vdW-DF2 gives orthorhombic HgBe3STe3 (Amm2) a ΔEf of -0.36 eV atom⁻¹.

PBEsol gives Al5NP4 (Imm2) a ΔEf of -0.63 eV atom⁻¹.

r²SCAN+D3(BJ) gives monoclinic K2NaH2F (Cm) (remark: doubtful: it includes the strain energy of another functional's geometry) a ΔEf of -1.17 eV atom⁻¹.

LDA gives monoclinic Ca4ZnCdAs4 (Cm) (remark: doubtful: it includes the strain energy of another functional's geometry) a ΔEf of -1.01 eV atom⁻¹.